First-principles data

We ran PBEsol on AlGa3N2P2 (P3m1) (remark: doubtful: differences from other cells or methods may come from unequal k-meshes, smearings or other settings) and found that its lowest zone-center optical phonon frequency (negative if imaginary) is 69.06 cm^-1.
When Be2CdSe2Te4Zn3 (C2) (-2% uniaxial strain along [100]) is calculated with r²SCAN, the strain energy per atom is 1.590 meV/atom and the uniaxial stress σ (positive in tension) is -0.977 GPa.
We ran GAM on scandium cadmium aluminum oxide (ScCd3AlO6) (R3m) (remark: doubtful: it includes the strain energy of another functional's geometry) and found that its formation enthalpy is -1.63 eV/atom.
We ran PBEsol on Ta2Nb2Mo3Pt intermetallic (Pmmm) and found that its average volume per atom is 16.3 Å3/atom.
We ran rVV10 on In3Al2P5 (I-4m2) (+1% biaxial strain in the (001) plane) and found that its average volume per atom is 24.5 Å3/atom.
When AsRhSe (P213) (+0.75% biaxial strain in the (111) plane) is calculated with r²SCAN, the strain energy per atom is 1.656 meV/atom and the average of the two in-plane principal stresses (tension taken as positive) is 1.957 GPa.
We ran PBEsol on LiNSSr2 (P4/mmm) and found that its polycrystalline shear modulus in the Voigt-Reuss-Hill approximation is 40.08 GPa, its E_VRH is 97.53 GPa, its elastic stiffness c11 is 141.8 GPa, its elastic stiffness c12 is 32.67 GPa and its elastic stiffness c13 is 15.91 GPa.
When CGe3 (P3m1) is calculated with GFN1-xTB (tight binding), the average volume per atom is 18.6 Å3/atom.
When VRuRhPt (Pmmm) is calculated with PET-OMat-S (machine-learned potential) (remark: without LO-TO splitting), the highest phonon wavenumber at q = 0 (without LO–TO splitting) is 218 cm^-1.
We ran OFR2 on InGa3AsP3 (R3m) (remark: doubtful: it includes the strain energy of another functional's geometry) and found that its formation enthalpy is -0.38 eV/atom.
We ran TASK on Cd7Se6Te (R3m) and found that its CBM effective mass is 0.14 m_0.
We ran HSE06 on cadmium mercury indium fluoride (CdHgIn2F10) (P-1) (on the lattice of ZnHgIn2F10) and found that its theoretical band gap is 4.21 eV.
We ran rev-vdW-DF2 on BeS (P-3m1) and found that its average volume per atom is 15.7 Å3/atom.
We ran r²SCAN on GaAl2BAs4 (Pmm2) and found that its CBM effective mass is 0.21 m_0.
When Ca3SnTe4 (Pm-3m) is calculated with PET-OMAD-S (machine-learned potential), the Debye temperature derived from elastic moduli is 233.6 K.
We ran PET-OMat-S (machine-learned potential) on As3BeCdSbSn2 (Cm) and found that its formation enthalpy is -0.10 eV/atom.
When NiO6SSr (P312) is calculated with r²SCAN, the formation enthalpy is -1.58 eV/atom.
We ran optB86b-vdW on AsMgNaO4 (I-4) (at 20 GPa) and found that its theoretical band gap is 3.59 eV.
When ScTiP2 (R-3m) (at 5 GPa) is calculated with PBEsol, the N(E) within ~0.2 eV of E_F is 0.475 states/eV per atom and the ⟨v_F⟩ is 4.657 10⁵ m/s.
When AlBNP (P3m1) is calculated with PBEsol (remark: without LO-TO splitting), the highest phonon wavenumber at q = 0 (without LO–TO splitting) is 853 cm^-1.
We ran PBEsol+DMFT on lutetium cobalt iridium germanide (LuCoIrGe2) (I-4m2) (-1.5% biaxial strain in the (001) plane) and found that its largest lasting magnetic moment of any d shell in the paramagnetic regime is 0.101 μ_B, its max. d-shell μ_inst is 1.395 μ_B and its quasiparticle mass enhancement is 1.150.
We ran LAK on CdGa2GeAs4 (I-42m) (on the lattice of CdGa2SnAs4) and found that its theoretical band gap is 0.41 eV.
When Ga2SSi (I-42d) is calculated with PBEsol, the mean clamped-ion dielectric constant is 12.07 and the polarization-averaged long-wavelength refractive index is 3.474.
We ran HISS on calcium tantalum oxide (Ca2Ta2O7) (C2/m) and found that its theoretical band gap is 7.13 eV.